Simulation summary

Calculations on MgMn₂Zn₃Se₆ (magnesium manganese zinc selenide) (space group P6̄2m) with BLYP (remark: doubtful: it includes the strain energy of another functional's geometry) yield a ΔE_mix vs. P6̄2m MgMn₅Se₆ and P6̄2m MgZn₅Se₆ of -0.566 meV/atom.